Calculated properties

crystal, method, remark, result
gas-phase proton-transfer reaction BBr3 + HI → BBr2I + HBr, transition-state theory with Eckart tunneling on CCSD(T)//ωB97X-D3(BJ), "the same calculation in ωB97M-V missed its lab check on rates; its basis overbinds saddles with such heavy atoms, so the barrier is probably too low", "log10 of the rate constant in cm³ molecule⁻¹ s⁻¹ (100 °C, high-pressure limit) -25.7; log10 of the rate constant in cm³ molecule⁻¹ s⁻¹ (200 °C, high-pressure limit) -23.0; log10 of the rate constant in cm³ molecule⁻¹ s⁻¹ (300 °C, high-pressure limit) -21.2; log10 of the rate constant in cm³ molecule⁻¹ s⁻¹ (400 °C, high-pressure limit) -19.9"
H diffusion in fcc Rh along the Σ3 (111) symmetric tilt grain boundary with tilt axis [1-10], RPBE, the same calculation in r2SCAN missed its lab check, energy of the substitutional H above the most stable state of H there 1.17 eV; energy of the interstitial H above the most stable state of H there 0.00 eV
the gas-phase ion-pair formation e⁻ + AuF3 → AuF2⁺ + F⁻ + e⁻, ωB97M-V//ωB97X-D3(BJ), not checked against measurements, thermochemical threshold energy at 0 K 10.45 eV
gas-phase proton-transfer reaction IrCl(CO)3 + HCOOH → Ir(HCOO)(CO)3 + HCl, ωB97X-D3(BJ), -, reaction entropy at 298 K and 1 bar -26.1 J/(mol K); zero-point contribution to the reaction enthalpy -10.9 kJ/mol